With PET-MAD-S 1.6 (machine-learned potential), we obtain for trigonal PdS₂ (P3̄m1, #164) (remark: doubtful: it includes the strain energy of another functional's geometry) an energy relative to the Pbca structure of 138.2 meV/atom.
With r²SCAN, we obtain for rutile HfO2 (P42/mnm) (remark: doubtful: it includes the strain energy of another functional's geometry) an energy relative to the Pbca structure of 26.73 meV/atom.
With rSCAN, we obtain for anatase (TiO₂) (remark: doubtful: it includes the strain energy of another functional's geometry) an energy relative to the Pbca structure of -5.37 meV/atom.
With PW91, we obtain for hexagonal CdSb (P6₃mc, #186) (remark: doubtful: it includes the strain energy of another functional's geometry) an energy relative to the Pbca structure of 196.2 meV/atom.